Calculated properties

lanthanum chromium carbide LaCrC2 [Amm2], spins parallel
functional: PBEsol
net magnetic moment μ: 0.29 μB per atom

intermetallic CoPt4Fe3 [I4/mmm]
functional: r2SCAN
remark: not the ground state; doubtful: the cells may be in different spin or electronic states, so their differences needn't come from the stated change
net magnetic moment μ: 1.36 μB per atom

NiRu [Pm-3m], on the lattice of NiCu
functional: revTPSS
net magnetic moment μ: 0.00 μB per atom

intermetallic MnFe4Co4Ni [P4mm]
functional: vdW-DF2
net magnetic moment μ: 1.52 μB per atom

Pt2MoS6 [C2/m]
functional: r2SCAN-L
net magnetic moment μ: 0.22 μB per atom

Al2InVBa2S8 [P-42m], on the lattice of Sr2VInAl2S8
functional: B1WC
net magnetic moment μ: 0.14 μB per atom

vanadium selenide VSe [P6_3/mmc], +2.4% biaxial strain in the (10-10) plane, other dimensions held
functional: LDA
remark: not the ground state
net magnetic moment μ: 1.38 μB per atom

Al4Mn4WCr3Mo4 [P-43m]
functional: r2SCAN
remark: doubtful
net magnetic moment μ: 1.08 μB per atom